First-principles data

r2SCAN+rVV10//rev-vdW-DF2 gives the reaction Ru(C6H6)(chd)* → Ru(C6H6)* + chd* on Al-terminated RuAl(100) (chd: 1,3-cyclohexadiene) (remark: this method puts whole depositions too far uphill) a reaction energy with each species adsorbed separately of -2.52 eV.
rev-vdW-DF2 gives CH3CHCH3* → CH3CCH3* + H* on W(110) (remark: not checked against measurements) a reaction energy with each species adsorbed separately of -0.47 eV.
optB88-vdW//r2SCAN+rVV10 predicts that the reaction O-H* + HfCl4 → O-HfCl3* + HCl at a full inhibitor layer of trimethoxy(propyl)silane (bound by Si(nPr)(OMe)3 + H* → SiC5H13O2* + CH4O; 2.0 per nm²) on amorphous TiO2 with 4.1 OH per nm² (1.46 nm² cell) (remark: not checked against measurements; one patch of a glass that a learned potential made) has an E(separated products) − E(separated reactants) of -1.04 eV.
r2SCAN+rVV10 gives the reaction Ru(dmbd)(CO)3 → Ru(dmbd)(CO)2* + CO (Ru(dmbd)(CO)3 = tricarbonyl(2,3-dimethylbutadiene)ruthenium) on 2×1-reconstructed Si(100) with both atoms of each dimer terminated by one Cl apiece (slab cell with a surface area of 1.18 nm²) (remark: not checked against measurements) a reaction energy from the separated reactants to the adsorbed products of 1.13 eV, an E(separated products) − E(separated reactants) of 1.31 eV and a desorption energy of the gaseous by-product of 0.17 eV.
ωB97M-V//r2SCAN+rVV10 predicts that the reaction O-H* + Ta(NMe2)5 → O-Ta(NMe2)4* + HNMe2 (Ta(NMe2)5 = pentakis(dimethylamido)tantalum) at a full inhibitor layer of (dimethylamino)trimethylsilane (bound by SiMe3(NMe2) + H* → SiC3H9* + C2H7N; 2.8 per nm²) on amorphous SiO2 with 4.1 OH per nm² (1.45 nm² cell) (remark: not checked against measurements; one patch of a glass that a learned potential made; the slab has a lower form) has a reaction energy from the separated reactants to the adsorbed products of 1.97 eV and an E(separated products) − E(separated reactants) of 1.19 eV.
r2SCAN+rVV10 predicts that the reaction Zn-O + HF → Zn-F + H-O of one molecule with one Zn-O bond in InGaZnO4 (amorphous) (one typical site, d(Zn–O) = 2.08 Å, ∠Zn–O–X = 86°, 110° and 116° to this bond, attacked Zn coordination 5 O, leaving O coordination 3 Zn + 1 In) (remark: this method missed its lab check on reaction energies; a learned potential made the glass; other bonds change too; the search is unsure in glasses with a metal; the molecule falls apart with no barrier) has a reaction energy ΔE referenced to the isolated molecule and the bare glass, negative if favorable of -0.52 eV.
optB88-vdW//rev-vdW-DF2 predicts that *BH2N(C(CH3)(NCH3))(CH3) → *Me-amd + *BH2 over Ir(111) (Me-amd: N,N'-dimethylacetamidinate) (remark: not checked against measurements; a bond is so stretched that an adsorbate may be little more than its pieces) has a reaction energy with each species adsorbed separately of 0.19 eV.
RPBE//rev-vdW-DF2 gives the reaction Mo(C6H6)2* → Mo(cyclo[CCHCHCHCHCH])(C6H6)* + H* on Mo(110) (remark: this method puts whole depositions too far uphill) a reaction energy with each species adsorbed separately of -2.49 eV.
rev-vdW-DF2//r2SCAN+rVV10 predicts that the reaction SiH2(g) + H* → SiH3* (insertion in a surface bond) at a surface Si atom on H-covered Si(001)-2×1, with one Ge atom just under the site (2.36 nm² cell) (remark: not checked against measurements; a structure isn't fully relaxed) has an overall reaction energy, from the separated reactants to the product of -2.75 eV.
r2SCAN+rVV10//rev-vdW-DF2 gives TiI4(ads) + AlH2(ads) → AlH2I(ads) + TiI3(ads) on Al-terminated γ-TiAl(110) (remark: this method puts whole depositions too far uphill; the energy of spin polarization is rev-vdW-DF2's; an adsorbed state has a lower form, perhaps behind a barrier; a bond is so stretched that an adsorbate may be little more than its pieces; the slab's lower magnetic state isn't used) a reaction energy with each species adsorbed separately of -2.02 eV.
optB88-vdW//rev-vdW-DF2 gives the fragmentation of adsorbed SiH2N(CH3)2 into N(CH3)2 and SiH2 adspecies on Si-terminated t-WSi2(112) (remark: not checked against measurements) a reaction energy with each species adsorbed separately of 0.06 eV.
optB88-vdW//rev-vdW-DF2 gives the reaction Ni(CH2CHCH2)(Cp)* + H* → Ni(Cp)* + CH3CHCH2* on Ni/Si-terminated NiSi(111) (remark: this method puts whole depositions too far uphill) a reaction energy with each species adsorbed separately of -1.96 eV.
optB88-vdW//r2SCAN+rVV10 predicts that the reaction ZrCp(NMe2)3 → Zr(C5H5)(NMe2)2* + NMe2* (ZrCp(NMe2)3 = (cyclopentadienyl)tris(dimethylamido)zirconium) on amorphous HfO2 with 6.7 OH per nm² (1.19 nm² cell) (remark: not checked against measurements; one patch of a glass that a learned potential made) has a reaction energy from the separated reactants to the adsorbed products of -0.57 eV.
rev-vdW-DF2 predicts that CHCHCHCHCH_ad → CHCHCCHCH_ad + H_ad on PtSi (011) (Si-terminated, axes b < a < c) (remark: not checked against measurements) has a reaction energy with each species adsorbed separately of -0.01 eV.
RPBE//rev-vdW-DF2 predicts that the reaction cyclo[CH(SiH)CHCHCHCH]* → cyclo[CH(Si)CHCHCHCH]* + H* on Co/Si-terminated CoSi2(110) (remark: not checked against measurements) has a reaction energy with each species adsorbed separately of -0.54 eV.
rev-vdW-DF2//r2SCAN+rVV10 gives the ligand transfer F* + BBr3 → Br* + BFBr2, which hands Br to a top Ga atom (originally bonded to 3 F and 2 O) on surface-fluorinated β-Ga2O3(010), 11.6 F nm⁻² (A = 1.37 nm² per surface cell) (remark: not checked against measurements; the ligand ends on another atom; the surface is metastable, as it has a lower form) an energy of reaction between the separated reactants and the separated products of -1.12 eV.
rev-vdW-DF2 gives CH3NC(CH2)NCH3* → CH3NC(CH2)NCH2* + H* on Ru(10-11) (remark: not checked against measurements) a reaction energy with each species adsorbed separately of -0.21 eV.
r2SCAN+rVV10//rev-vdW-DF2 gives RhCl(CO)2* → RhCl(CO)* + CO* on Rh(111) (remark: this method puts whole depositions too far uphill; the slab's lower magnetic state isn't used) a reaction energy with each species adsorbed separately of -0.37 eV.
rev-vdW-DF2 gives the reaction AlH2(iPr-amd)* → AlH(iPr-amd)* + H* on Co(0001) (iPr-amd: N,N'-diisopropylacetamidinate) (remark: this method puts whole depositions too far uphill) a reaction energy with each species adsorbed separately of 0.07 eV.
optB88-vdW//r2SCAN+rVV10 predicts that the reaction Mo(cht)(CO)2* + H2 → MoH(CO)2(cht·H)* on amorphous Al2O3 with 7.2 OH per nm², carrying the product of Mo(cht)(CO)3 → Mo(cht)(CO)2* + CO (1.11 nm² cell) (remark: not checked against measurements; one patch of a glass that a learned potential made; the slab has a lower form) has a reaction energy from the separated reactants to the adsorbed products of 0.67 eV.
optB88-vdW//rev-vdW-DF2 gives CH2C(O)O* → CH2CO* + O* on Pt(111) (remark: not checked against measurements) a reaction energy with each species adsorbed separately of 0.04 eV.
rev-vdW-DF2 on r2SCAN+rVV10 geometries predicts that the reaction Si-F + NH3 → Si-NH2 + HF of one molecule with one Si-F bond in fluorosilicate glass (SiOF) with 7% F (modelled as Si36F8O68) (lowest found in a search over such bonds) (remark: the same calculation in r2SCAN+rVV10 missed its lab check on reaction energies; the glass is a bond-switching model) has a final-state energy relative to the free reactant molecule and pristine glass (by-product in the gas phase, negative if exoergic) of 0.64 eV.
r2SCAN+rVV10 predicts that the reaction [C4H7O2]* + MoO2Cl2 → Cl* + [C4H7O2]MoO2Cl at a full inhibitor layer of butanoic acid (bound by nPrCOOH + NH2* → C4H7O2* + NH3; 4.3 per nm²) on amorphous Si3N4 surface with 4.3 NH2 nm⁻² and 4.3 NH nm⁻² (slab cell with a surface area of 1.16 nm²) (remark: not checked against measurements; its edge-sharing tetrahedra may be unusually reactive; one patch of a glass that a learned potential made; other bonds change too; the slab has a lower form) has an E(separated products) − E(separated reactants) of 0.74 eV.
HSE06-D3(BJ)//r2SCAN+rVV10 predicts that the reaction H* + H* → H2(g) (recombinative desorption) at neighbouring atoms of two dimers in one row (Ge-H and Ge-H) on H-covered Ge(001)-(2×1) with one C atom as the other half of the first atom's dimer (lateral cell area of 2.56 nm²) (remark: not checked against measurements) has an energy change of reaction, final state = separated products of 1.67 eV, a reaction energy ΔE before by-product desorption, products adsorbed of 1.56 eV and a desorption energy of the gaseous product of 0.11 eV.